| formula | symmetry | case | functional | remark | result |
|---|---|---|---|---|---|
| CaAgAs | P6_3/mmc, #194 | under uniaxial strain of +3% in the [11-20] direction, other dimensions fixed | r²SCAN | - | strain energy Es 7.790 meV/atom; stress along the uniaxial loading direction (positive for tension) 3.696 GPa |
| zinc-blende CdS | - | +1% (001) biaxial strain | CHGNet 0.3.0 (machine-learned potential) | - | strain energy Es 0.255 meV/atom; mean in-plane stress σ∥ (positive = tensile) 0.206 GPa |
| ordered In0.25Ga0.5Al0.25P | Cm, #8 | sheared by +3% between the [010] and [001] axes | PET-MAD-S 1.6+D3(BJ) (machine-learned potential) | - | strain energy Es 2.634 meV/atom; shear stress 1.310 GPa |
| K2Na3Ag3Se4 | Cm, #8 | +2% biaxial (001) strain at constant perpendicular cell length | PET-OMat-S+D3(BJ) (machine-learned potential) | - | strain energy Es 3.878 meV/atom; mean in-plane stress σ∥ (positive = tensile) 1.115 GPa |
| SnSi7 | P3m1 | -1% biaxial strain in the (0001) plane | PET-MAD-S 1.6 (machine-learned potential) | - | strain energy Es 2.464 meV/atom; mean in-plane stress σ∥ (positive = tensile) -1.829 GPa |
| wurtzite ZnS | P63mc | -1.2% biaxial strain in the (0001) plane | MACE-MPA-0 (machine-learned potential) | - | strain energy Es 2.740 meV/atom; mean in-plane stress σ∥ (positive = tensile) -1.840 GPa |
| Hf3Zr2CN4 | Immm, #71 | +2.4% (001) biaxial strain | MACE-MPA-0 (machine-learned potential) | - | strain energy Es 21.51 meV/atom; mean in-plane stress σ∥ (positive = tensile) 11.55 GPa |
| YW6P4Cl4 | P-1 | -0.8% uniaxial strain along [010] | PET-MAD-S 1.6 (machine-learned potential) | - | strain energy Es 0.508 meV/atom; stress along the uniaxial loading direction (positive for tension) -1.088 GPa |
| ordered CsI0.5Br0.5 | Fm-3m, #225 | +0.8% (001) biaxial strain | GGA-PBEsol | - | strain energy Es 0.450 meV/atom; mean in-plane stress σ∥ (positive = tensile) 0.236 GPa |
| spinel Lu2CdS4 | - | -1.6% (001) biaxial strain | MACE-MPA-0 (machine-learned potential) | - | strain energy Es 2.844 meV/atom; mean in-plane stress σ∥ (positive = tensile) -1.141 GPa |
| PtAuNi2Si2 | P3m1, #156 | -1.5% (0001) biaxial strain | PET-OMAD-S (machine-learned potential) | - | strain energy Es 4.574 meV/atom; mean in-plane stress σ∥ (positive = tensile) -3.500 GPa |
| Nb3AsP2 | C2, #5 | -1.6% (001) biaxial strain | r²SCAN | - | strain energy Es 12.17 meV/atom; mean in-plane stress σ∥ (positive = tensile) -7.389 GPa |
| ideal β-cristobalite SiO2 | - | uniaxially strained by +1.2% along [001] | non-SCC DFTB (tight binding) | - | strain energy Es 0.634 meV/atom; stress along the uniaxial loading direction (positive for tension) 1.060 GPa |
| ordered W0.5Mo0.5 | Cmmm, #65 | -3.6% biaxial (001) strain at constant perpendicular cell length | EAM (force field) | - | strain energy Es 93.89 meV/atom; mean in-plane stress σ∥ (positive = tensile) -28.53 GPa |
| RuFe3C4 | R3 | +2.25% shear strain between [11-20] and [1-100] | PET-MAD-S 1.6 (machine-learned potential) | - | strain energy Es 1.557 meV/atom; shear stress 2.564 GPa |
| Cd2AsCl | P3m1, #156 | +2.4% biaxial (0001) strain at constant perpendicular cell length | GGA-PBE | doubtful | strain energy Es 8.454 meV/atom |